When an In atom (with a share of the trapped electrons; neighbours O at 2.13, 2.16, 2.26, 2.34 and 2.47 Å; nearest metal In at 2.96 Å; 3.86 Å from the defect) at an O vacancy holding one H (charge -1; as H on metal; the missing O was bonded to 3 In; nearest metals In at 1.9 Å, In at 2.0 Å, In at 2.2 Å, Zn at 3.0 Å and In at 3.1 Å) in amorphous form of InGaZnO₄ is calculated with LAK on r²SCAN geometries (remark: such values missed their lab check, which had only other elements; a learned potential made the glass; it may ionize in a larger cell; metals trap two of the electrons, and in HSE06 such forms are almost never as stable as charge +1), the indium-115 quadrupolar coupling C_Q is -221 MHz and the quadrupolar asymmetry is 0.74.